First-principles data

r²SCAN, with independent particles gives Sr3Au4Sn4 [Immm] an extinction coefficient k of the film at 365 nm of 2.10 and a n_film(365 nm) of 2.06.
r²SCAN+rVV10 gives Sc₅Sb₄S [No. 139] a G-modulus of 45 GPa and a modulus of elasticity in tension of 114 GPa.